Calculated properties

evGW@r²SCAN gives monoclinic Ge1 N4 Si2 (P21/m, no. 11) a computed largest gap near EF of 6.123 eV and a computed electronic gap between occupied and empty levels of 6.123 eV. GW (G0W0 from r²SCAN) gives orthorhombic Mg2 O3 Zn1 (Cmmm, no. 65) a computed largest gap near EF of 4.657 eV and a computed electronic gap between occupied and empty levels of 4.657 eV.